First-principles data

GaN (10-10) surface, bare before adsorption, with 12.2 × 10¹⁴ Cl atoms/cm² adsorbed, cell area 0.99 nm²
functional: r2SCAN+rVV10
remark: a rebuilt layer, which a real surface needn't reach; from a provisional projection
⟨ICOHP⟩ of Cl–Ga bonds, added Cl bound to 2 Ga: -4.76 eV
mean ICOBI per Cl–Ga bond, added Cl with 2 Ga neighbors: 0.58